Simulation summary

r²SCAN run on the asymmetric 43.2° grain boundary (5 -8 4)/(-10 -2 1) (Σ35) in CsCl-type NiAl (remark: may depend on the cell's size) finished: areal excess volume = 0.31 Å, nearest-neighbor Al-Al distance (shortest) = 2.52 Å, nearest-neighbour Al–Ni spacing (minimum) = 2.29 Å, nearest-neighbor Ni-Ni distance (shortest) = 2.40 Å
r²SCAN run on asymmetric 21.8° grain boundary (1 -5 3)/(1 -17 5) (Σ21) in bcc W finished: areal excess volume = 0.28 Å, nearest-neighbor W-W distance (shortest) = 2.46 Å
r²SCAN run on asymmetric 51.7° grain boundary (6 -8 5)/(2 0 -1) (Σ25) in fcc Rh finished: areal excess volume = 0.31 Å, nearest-neighbor Rh-Rh distance (shortest) = 2.37 Å
r²SCAN run on asymmetric 40.5° grain boundary (5 -14 3)/(-5 -13 6) (Σ23) in CsCl-type RuAl finished: areal excess volume = 0.30 Å, nearest-neighbor Al-Al distance (shortest) = 2.53 Å, nearest-neighbour Al–Ru spacing (minimum) = 2.35 Å, nearest-neighbor Ru-Ru distance (shortest) = 2.32 Å